Calculated properties

We ran DFT (PBEsol) on a neutral Rb vacancy (16-fold site) in Rb2NiAs2 (space group Cmcm) (30-atom cell) and found that its computed maximum bandgap in the neighbourhood of the Fermi energy is 0.450 eV and its computed energy gap between occupied and unoccupied states is 0.043 eV. When the Ir_{W} defect in α-WO3 (space group #129) (sublattice concentration 1/8) is calculated with PBEsol+SOC (remark: doubtful: the moment doesn't fit the electron count, so bands are partly filled on this k-mesh), the computed maximum bandgap in the neighbourhood of the Fermi energy is 0.440 eV and the computed energy gap between occupied and unoccupied states is 0.000 eV. Measurements on WO3 (P21/c) find a band gap of 2.8 eV (n-type).